crystal; case; functional; remark; result
amorphous Nb2O5 network; reaction Nb-O + HF → Nb-F + H-O of one molecule with one Nb-O bond, one typical bond, r = 1.83 Å, θ(Nb–O–Nb) = 136°, nearest neighbors of attacked Nb: 5 O, of leaving O: 2 Nb; PBE0-D3(BJ) on r2SCAN+rVV10 geometries; a learned potential made the glass; "computed electronic gap of the cell at k = 0 before the gas molecule enters 5.09 eV; computed zone-center band gap of the supercell with the intact molecule next to the reaction site 5.08 eV"
amorphous MgSiO3; reaction Si-O + HCl → Si-Cl + H-O of one molecule with one Si-O bond, at one 1.73 Å bond picked as typical, with the attacked Si bonded to 4 O, and the leaving O to 2 Si and 1 Mg at angles of 120° and 132° to the bond; PBE0-D3(BJ) on r2SCAN+rVV10 geometries; "a learned potential made the glass; the molecule falls apart with no barrier"; computed Γ–Γ gap of the periodic cell in the product configuration 6.24 eV
amorphous LaAlO3 network; reaction La-O + CH3OH → La-OCH3 + H-O of one molecule with one La-O bond, 2.37 Å bond (low-product choice), La attacked with 6 O neighbours, leaving O with 4 La neighbours at 96°, 115° and 138° to the bond; PBE0-D3(BJ) on r2SCAN+rVV10 geometries; "a learned potential made the glass; the molecule splits at another bond first; the attacked bond doesn't fully break"; computed Γ–Γ gap of the periodic cell in the product configuration 6.05 eV
amorphous GeSe2 network; reaction Se-Se + HCl → Se-Cl + H-Se of one molecule with one Se-Se bond, at one 2.34 Å bond picked for a low transition state and for a low product, with the attacked Se bonded to 1 Se and 1 Ge, and the leaving Se to 1 Se and 1 Ge at an angle of 101° to the bond; PBE0-D3(BJ) on r2SCAN+rVV10 geometries; a learned potential made the glass; "computed electronic gap of the cell at k = 0 before the gas molecule enters 2.58 eV; computed zone-center band gap of the supercell with the intact molecule next to the reaction site 2.58 eV"
hydrogenated amorphous silicon, with 10% H (modelled as H12Si108); reaction Si-H + HCl → Si-Cl + H2 of one molecule with one Si-H bond, at one 1.49 Å bond picked for a low transition state, with the attacked Si bonded to H at 1.49, Si at 2.34, Si at 2.36 and Si at 2.37 Å, and the leaving H to 1 Si; r2SCAN+rVV10; "a learned potential made the glass; the highest of 3 saddles; a higher saddle may lie on the way"; computed zone-centre energy gap of the cell at the reaction's saddle point 0.99 eV
amorphous InGaZnO4 network; reaction Ga-O + HBr → Ga-Br + H-O of one molecule with one Ga-O bond, one typical bond, r(Ga–O) = 1.84 Å, CN(attacked Ga) = 4 O, CN(leaving O) = 2 Ga + 1 Zn, θ at O = 115°, 122° relative to the bond; r2SCAN+rVV10; a learned potential made the glass; computed electronic gap of the cell at k = 0 before the gas molecule enters 1.43 eV
amorphous organosilica (SiCOH) with a quarter of its siloxane linkages replaced by Si-CH2-Si (represented by Si32C16O48H32); reaction Si-C + HBr → Si-Br + H-C of one molecule with one Si-C bond, for one 1.87 Å Si–C bond selected for low transition-state energy, attacked Si coordinated by 2 O and 2 C, leaving C by 2 H and 2 Si, at 108°, 108° and 120° to the breaking bond; PBE0-D3(BJ) on r2SCAN+rVV10 geometries; the glass is a bond-switching model; "computed electronic gap of the cell at k = 0 before the gas molecule enters 7.01 eV; computed zone-center band gap of the supercell with the intact molecule next to the reaction site 7.07 eV; computed zone-centre energy gap of the cell at the reaction's saddle point 4.82 eV; computed Γ–Γ gap of the periodic cell in the product configuration 7.09 eV"
BPSG with an atomic ratio B:P:Si = 3:2:14 (modeled as Si28B6P4O75); reaction Si-O + HBr → Si-Br + H-O of one molecule with one Si-O bond, r(Si–O) = 1.62 Å, θ(Si–O–B) = 123°, one bond selected for low ETS, attacked Si CN = 4 (O), leaving O CN = 1 (B) + 1 (Si); PBE0-D3(BJ) on r2SCAN+rVV10 geometries; the glass is a bond-switching model; "computed electronic gap of the cell at k = 0 before the gas molecule enters 7.63 eV; computed zone-center band gap of the supercell with the intact molecule next to the reaction site 7.34 eV; computed Γ–Γ gap of the periodic cell in the product configuration 6.71 eV"